Calculated properties

Task: estimate the r2SCAN on r2SCAN+rVV10 geometries result for a surface Mo atom (bonded to O and 10 Mo, and to Cl of the adsorbate; 1.1 Å below the adsorbate-free surface's top heavy atom; one of 2 alike) beside reacted SiHCl3 (split into Cl2HSi (on O) and Cl (on Mo)) on Mo(110), with half a layer of O in threefold hollows (2×1) (coverage 0.89 per nm²) (remark: other products may be lower).
Answer: Bader effective charge of molybdenum in the ground state 0.49 e, Bader charge on Mo in the core-hole state, including the charge of the hole 0.04 e and spread of initial-state Mo 3d5/2 binding-energy shifts over like sites (maximum minus minimum) 0.06 eV